r2SCAN run on Ba2LiO6Os (space group Fm-3m) finished: d ln M/d ln V = 0.20, modulus of hydrostatic compression = 94.7 GPa
r2SCAN run on Ni2Pd4As3 (space group Amm2) finished: Fermi-level density of states = 0.60 per eV per atom
r2SCAN run on V8Ru (space group I4/mmm) finished: V 3d partial density of states at the Fermi level per eV per V atom = 1.24, Ru 4d partial density of states at the Fermi level per eV per Ru atom = 0.29
r2SCAN run on LiNpSe2 (space group R-3m) finished: E_hull = 12 meV atom⁻¹, cohesive energy = 4.50 eV/atom, density ρ = 6.75 g/cm^3, formation energy E_f calculated with spin–orbit coupling (SOC) = -1.702 eV/atom
r2SCAN run on CoCsIO6 (space group P312) finished: 5p orbital population per Cs atom (occupied states) = 6.0, DOS-weighted average of E − E_VBM over occupied Cs 5p states = -6.14 eV, 3d orbital population per Co atom (occupied states) = 7.0, DOS-weighted average of E − E_VBM over occupied Co 3d states = -2.57 eV, 5p orbital population per I atom (occupied states) = 1.5, DOS-weighted average of E − E_VBM over occupied I 5p states = -6.49 eV
r2SCAN run on Co2IrNi2 (space group C2/m) finished: ρλ figure of merit along the worst transport axis = 10.2 ×10⁻¹⁶ Ω m², current spin polarization = 29 %
r2SCAN run on Au3PdSc4 (space group Pmmm) finished: elastic stiffness C44 = 27.9 GPa, elastic stiffness C55 = 49.1 GPa, elastic stiffness C66 = 49.6 GPa
r²SCAN+rVV10 run on C12H16N2O2S (space group P-1) finished: average QTAIM atomic volume of C = 10.0 Å³, average QTAIM atomic volume of H = 6.2 Å³, average QTAIM atomic volume of O = 17.8 Å³, average QTAIM atomic volume of N = 14.2 Å³, average QTAIM atomic volume of S = 5.8 Å³
r2SCAN run on Al2ZnZr3 (space group P4/mmm) finished: Fermi-level density of states = 0.93 per eV per atom
HSE06 run on Co3O16P4Sn (space group Pm) finished: theoretical bandgap energy = 1.63 eV
r²SCAN+rVV10 run on C15H14BrN3O4 (space group P21) finished: shortest H–N distance = 1.04 Å, shortest C–H distance = 1.08 Å, shortest C–O distance = 1.21 Å, shortest O–N distance = 1.22 Å, shortest C–N distance = 1.35 Å, shortest C–C distance = 1.37 Å
r2SCAN run on Ba2O7P2 (space group P1) finished: conduction-band effective mass = 0.95 mₑ